DFT results

amorphous SiBCN containing 8 atomic percent hydrogen (modeled as Si₂₈B₂₄N₅₄C₈H₁₀), reaction Si-N + HF → Si-F + H-N of one molecule with one Si-N bond, for one 1.78 Å Si–N linkage taken as typical, its target Si having 4 bonds to N and its leaving N bridging 3 Si at 111° and 122° to the linkage, with the molecule at the site before reaction by r2SCAN+rVV10 (remark: the glass is a bond-switching model) -> Bader charge on the attacked Si atom 3.07 e, Bader effective charge of the departing N atom -2.32 e, AIM charge on the fluorine atom from the reactant molecule -0.80 e, Bader charge of the transferred hydrogen 0.67 e
I transfer from adsorbed SiHI to the Ni/Si-terminated NiSi(010) surface (unit cell with b < a < c) to give SiH* and I* by harmonic transition-state theory on r2SCAN+rVV10//rev-vdW-DF2 (remark: the same calculation in rev-vdW-DF2 missed its lab check on barriers) -> base-10 logarithm of the forward reaction rate constant in s⁻¹ at 200 °C 10.2, base-10 logarithm of the forward reaction rate constant in s⁻¹ at 300 °C 10.7, base-10 logarithm of the forward reaction rate constant in s⁻¹ at 400 °C 11.0, 300 °C reverse rate constant per site at unit coverages, log10(k/s⁻¹) 7.5